Simulation summary

r2SCAN run on Ir (iridium) [Fm3̄m, No. 225], free-standing 3.11 nm thick (111) film, 14 atomic layers, with 7.8 F atoms/nm² adsorbed in an ordered layer on the top face, 300 K, current along [10-1], by projection on atomic spheres finished: fraction of the ballistic conductance carried by the adsorbed F atoms = 0.6 %, G_layer/G_total (ballistic, layer 1 from the top) = 7.8 %, G_layer/G_total (ballistic, layer 2 from the top) = 6.8 %, G_layer/G_total (ballistic, layer 3 from the top) = 6.2 %, G_layer/G_total (ballistic, layer 4 from the top) = 6.8 %, G_layer/G_total (ballistic, layer 5 from the top) = 7.0 %
r2SCAN run on Al₃Ti (titanium trialuminide) [I4/mmm, No. 139], free-standing 1.13 nm thick (101) film, D022 structure, 13 atomic layers, both faces Al-terminated and cut 0.87 Å above the next Al layer, 300 K, current along [010], by projection on atomic spheres finished: proportion of the total ballistic conductance G_bal in atomic plane 7 from the top (a plane of titanium) = 26.2 %
r2SCAN run on TaP [I41md], free-standing 2.85 nm thick (001) film, 20 atomic layers, unlike faces with the top one Ta-terminated, 300 K, current along the more conductive in-plane <100> axis, by projection on atomic spheres (remark: magnetic here, unlike the bulk, perhaps spuriously; functionals differ widely on its moments) finished: proportion of the total ballistic conductance G_bal in atomic plane 1 from the top (a plane of tantalum) = 27.5 %, proportion of the total ballistic conductance G_bal in atomic plane 2 from the top (a plane of phosphorus) = 1.1 %, proportion of the total ballistic conductance G_bal in atomic plane 3 from the top (a plane of tantalum) = 12.1 %, proportion of the total ballistic conductance G_bal in atomic plane 4 from the top (a plane of phosphorus) = 0.8 %, proportion of the total ballistic conductance G_bal in atomic plane 5 from the top (a plane of tantalum) = 7.5 %, proportion of the total ballistic conductance G_bal in atomic plane 6 from the top (a plane of phosphorus) = 0.6 %
r2SCAN run on MoSi₂ (molybdenum disilicide) [I4/mmm, No. 139], free-standing 2.04 nm diameter [100] nanowire, 78 atoms per repeat, as Mo26Si52, 300 K, current along the wire, by projection on atomic spheres (remark: magnetic here, unlike the bulk, perhaps spuriously; functionals differ widely on its moments; its moments gain little, and may vanish with more k-points) finished: fraction of the ballistic conductance carried by undercoordinated atoms = 67.0 %
r2SCAN run on PdSi (palladium monosilicide) [Pnma, No. 62], free-standing 0.64 nm diameter [100] nanowire, 12 atoms per repeat, as Pd6Si6, 300 K, current along the wire, by projection on atomic spheres (remark: gapped, so only thermal carriers conduct and the value is very unsure) finished: fraction of the ballistic conductance carried by undercoordinated atoms = 95.0 %
r2SCAN run on CoSi (cobalt monosilicide) [P2₁3, No. 198], free-standing 0.76 nm thick (111) film, 12 atomic layers, unlike faces with the top one Co-terminated and cut 0.71 Å above the next Si layer, with 3 F atoms/nm² adsorbed in an ordered layer on the top face, 300 K, current along [10-1], by projection on atomic spheres (remark: magnetic here, unlike the bulk, perhaps spuriously; functionals differ widely on its moments) finished: fraction of the ballistic conductance carried by the adsorbed F atoms = 0.4 %, proportion of the total ballistic conductance G_bal in atomic plane 1 from the top (a plane of cobalt) = 12.7 %, proportion of the total ballistic conductance G_bal in atomic plane 2 from the top (a plane of silicon) = 4.0 %, proportion of the total ballistic conductance G_bal in atomic plane 3 from the top (a plane of cobalt) = 19.0 %, proportion of the total ballistic conductance G_bal in atomic plane 4 from the top (a plane of silicon) = 1.2 %, proportion of the total ballistic conductance G_bal in atomic plane 5 from the top (a plane of cobalt) = 5.6 %
r2SCAN run on CuAl₂ (copper dialuminide) [I4/mcm, No. 140], free-standing 3.11 nm thick (110) film, 29 atomic layers, both faces Al-terminated and cut 1.35 Å above the next Al layer, with 4.9 O atoms/nm² adsorbed in an ordered layer on the top face, 300 K, current along [001], by projection on atomic spheres finished: fraction of the ballistic conductance carried by the adsorbed O atoms = 0.7 %, proportion of the total ballistic conductance G_bal in atomic plane 1 from the top (a plane of aluminum) = 2.0 %, proportion of the total ballistic conductance G_bal in atomic plane 2 from the top (a plane of aluminum) = 0.9 %, proportion of the total ballistic conductance G_bal in atomic plane 3 from the top (a plane of copper) = 6.9 %, proportion of the total ballistic conductance G_bal in atomic plane 4 from the top (a plane of aluminum) = 1.6 %, proportion of the total ballistic conductance G_bal in atomic plane 5 from the top (a plane of aluminum) = 3.1 %
r2SCAN run on intermetallic Cu₂Al₃ [P3̄m1, No. 164], free-standing 0.86 nm diameter [0001] nanowire, 20 atoms per repeat, as Al12Cu8, 300 K, current along the wire, by projection on atomic spheres finished: fraction of the ballistic conductance carried by undercoordinated atoms = 80.0 %